DFT results

Si(100)-(2×1), with one NH2 and one H on each dimer, and every NH2 on the same side of the row, Cl atom (bonded to Si; Cl-Si 2.18 Å) of intact adsorbed SiH2Cl2, coverage 0.85 per nm²; HSE06 ΔSCF on r²SCAN+rVV10 geometries (remark: its lab check passed, but had no case like this; at best metastable, as a reacted form is lower); Cl 2p3/2 BE (vs. E$_{vac}$ of the adsorbate-free surface, one-point calibration to experiment) 202.71 eV
acac adsorbed on Si-terminated MnP-type RhSi(011) (axes b < a < c), acac: acetylacetonate; rev-vdW-DF2; shortest O-Si distance (adsorbate O, surface Si) 1.69 angstrom; shortest C-Rh distance (adsorbate C, surface Rh) 2.21 angstrom; longest intra-adsorbate C-C bond length 1.52 angstrom; longest C-O bond length in the adsorbate 1.45 angstrom